{"compound": "bare (100) face of TiN", "system": "tricarbonyl(trimethylenemethane)ruthenium adsorbed on a full inhibitor layer of CF3COOH (bound by CF3COOH → C2O2F3* + ½ H2; 5.6 per nm²), surface cell area 1.78 nm²", "method": "r2SCAN+rVV10", "remark": "not checked against measurements; its electronic state is in doubt", "molecular adsorption energy (negative if bound) [eV]": -0.30}
{"compound": "clean W(110)", "system": "reaction C2H5S* → C2H5* + S* at a full inhibitor layer of diethyl sulfide (bound by Et2S → C2H5S* + C2H5*; 2.7 per nm²), surface cell area 1.48 nm²", "method": "transition-state theory on r2SCAN+rVV10", "remark": "this method missed its lab check on layers' densities and losses; the loss may only thin the layer; the product can fall back, so it assumes a further step that takes 1 s; the products may lie far above their lowest places", "log10(net TOF / s⁻¹) at 150 °C, without competing reactions": 10.5, "log10(net TOF / s⁻¹) at 250 °C, without competing reactions": 8.6, "log10(net TOF / s⁻¹) at 350 °C, without competing reactions": 7.2, "log10(net TOF / s⁻¹) at 450 °C, without competing reactions": 6.2}
{"compound": "SiH-covered Si-terminated C54-TiSi2(111)", "system": "supercell area of 1.36 nm²", "method": "rev-vdW-DF2", "remark": "the surface itself rearranges", "Φ at 13.2 adsorbates per nm² [eV]": 4.41, "average QTAIM (Bader) charge per adsorbate at 13.2 nm⁻² [e]": -0.10}
{"compound": "the gas-phase reaction InH2(tBu) → InH + isobutane", "method": "transition-state theory on PBE0-D3(BJ)//ωB97M-V", "remark": "not checked against measurements", "log10 of the high-pressure-limit rate constant in s⁻¹ at 200 °C": -6.1, "log10 of the high-pressure-limit rate constant in s⁻¹ at 300 °C": -2.6, "log10 of the high-pressure-limit rate constant in s⁻¹ at 400 °C": -0.2}
{"compound": "interstitial Cs in amorphous InGaZnO4", "system": "total charge +1, sample mean over the set of cells", "method": "HSE06 on r2SCAN geometries", "remark": "not checked against measurements; a learned potential made the glass; a lower path may be missing", "barrier for 10 Å migration out of its deepest site [eV]": 3.81}
{"compound": "amorphous In-Ga-Zn oxide (In:Ga:Zn = 1:1:4)", "system": "O atom (bonded to 1 In and 3 Zn; 2.85 Å from the defect) at interstitial H (charge -1; as H on metal; nearest metals Zn at 1.6 Å, Zn at 1.8 Å, In at 2.9 Å, Zn at 3.0 Å and In at 3.3 Å)", "method": "HSE06 on r2SCAN geometries", "remark": "such values missed their lab check; a learned potential made the glass; usually not the lowest form at this charge", "¹⁷O quadrupole coupling C_Q (eQV_zz/h) [MHz]": -1.80}
{"compound": "Ru(0001), with a quarter layer of O in hcp hollows (2×2)", "system": "I atom (bonded to Ti, and to 3 Ru of the surface; one of 2 alike) of intact adsorbed TiI4, coverage 0.99 per nm²", "method": "r2SCAN ΔSCF on r2SCAN+rVV10 geometries", "remark": "not checked against measurements; partly dissociated, with a bond stretched by over 18%; at best metastable, as a reacted form is lower; a bond of the surface opens", "core-level I 3d5/2 binding-energy shift (relative to I bonded to Ti in gaseous titanium tetraiodide, after adding the adsorbate-free surface's work function) [eV]": -1.02, "initial-state part of the I 3d5/2 shift (relative to I bonded to Ti in gaseous titanium tetraiodide, after adding the adsorbate-free surface's work function) [eV]": 1.36, "final-state (screening) part of the I 3d5/2 shift (relative to I bonded to Ti in gaseous titanium tetraiodide, after adding the adsorbate-free surface's work function) [eV]": -2.38}
{"compound": "gas-phase dissociation InMe2(SiMe3)⁻ → InMe2 + SiMe3⁻", "method": "ωB97M-V//ωB97X-D3(BJ)", "remark": "not checked against measurements", "dissociation energy (T = 0 K) [eV]": 2.23}
{"compound": "4H-SiC", "system": "Tc incorporated on the Si sublattice (Tc_Si), at the k site of Si, total magnetic moment 2 μ_B for q = +1 and 1 μ_B for q = 0", "method": "HSE", "ΔQ in the one-dimensional configuration coordinate diagram (+1/0) [amu^½ Å]": 0.74, "largest shift in atomic position between the relaxed +1 and 0 charge states [angstrom]": 0.05}
{"compound": "Au", "system": "Cu–vacancy pair (Cu_Au–V_Au), in the lowest-lying minimum on its diffusion path", "method": "r²SCAN", "remark": "a rival form or path lies close; the same calculation in PBEsol missed its lab check", "lowest eigenvalue of the elastic dipole tensor (positive for lattice expansion) [eV]": -12.6, "intermediate eigenvalue of the elastic dipole tensor (positive for lattice expansion) [eV]": -12.5, "largest eigenvalue of the defect force-dipole tensor (positive when the defect expands the lattice) [eV]": -12.5}
{"compound": "gaseous Pt(CO)3", "system": "name: tricarbonylplatinum", "method": "ωB97M-V without VV10//ωB97X-D3(BJ)", "electric dipole moment [D]": 0.00}
{"compound": "SiH3Cl/NbSi2(10-12) (Si-terminated)", "method": "optB88-vdW//rev-vdW-DF2", "remark": "the same calculation in rev-vdW-DF2 missed its lab check on binding energies; some starts fell apart, so it may be short-lived", "free energy of adsorption with harmonic vibrational contributions at 200 °C and 10 Pa [eV]": 0.37, "free energy of adsorption with harmonic vibrational contributions at 300 °C and 10 Pa [eV]": 0.62, "free energy of adsorption with harmonic vibrational contributions at 400 °C and 10 Pa [eV]": 0.87}
{"compound": "amorphous Ga2O3", "system": "O atom (bonded to 3 Ga; 2.64 Å from the defect) at an O vacancy holding one H (charge +1; as H on metal; the missing O was bonded to 3 Ga; nearest metals Ga at 1.8 Å, Ga at 2.0 Å, Ga at 2.9 Å, Ga at 3.0 Å and Ga at 3.4 Å)", "method": "LAK on r2SCAN geometries", "remark": "such values missed their lab check; a learned potential made the glass", "¹⁷O quadrupole coupling C_Q (eQV_zz/h) [MHz]": 4.68}
{"compound": "amorphous InGaZnO4 quenched at 270 K/ps", "system": "Zn atom (bonded to 5 O; to 4 O without the defect; 3.47 Å from the defect) at an O vacancy holding one H (charge +1; as H on metal; the missing O was bonded to 1 In and 2 Ga; nearest metals Ga at 1.8 Å, Ga at 2.0 Å, In at 2.5 Å, In at 3.2 Å and Zn at 3.2 Å)", "method": "LAK on r2SCAN geometries", "remark": "such values missed their lab check; a learned potential made the glass; includes a lasting rearrangement of the glass", "C_Q(⁶⁷Zn) [MHz]": -17.6}
{"compound": "amorphous InGaO_x (In/Ga = 1/5)", "system": "O atom (bonded to 3 Ga; 3.94 Å from the defect) at interstitial H (charge +1; as a hydroxyl; nearest metals Ga at 2.3 Å, Ga at 2.4 Å, Ga at 2.5 Å, In at 3.1 Å and In at 3.2 Å)", "method": "LAK on r2SCAN geometries", "remark": "such values missed their lab check; a learned potential made the glass", "¹⁷O quadrupole coupling C_Q (eQV_zz/h) [MHz]": 4.59}
{"compound": "bare NiAl(110)", "system": "C atom (bonded to 3 H and N) of intact adsorbed HNEtMe, coverage 1.08 per nm²", "method": "r2SCAN ΔSCF on r2SCAN+rVV10 geometries", "remark": "not checked against measurements; the hole is probably overscreened in this small cell", "core-level C 1s binding-energy shift (relative to C bonded to 3 H and N in gaseous HNEtMe, after adding the adsorbate-free surface's work function) [eV]": -0.45, "final-state (screening) part of the C 1s shift (relative to C bonded to 3 H and N in gaseous HNEtMe, after adding the adsorbate-free surface's work function) [eV]": -2.16}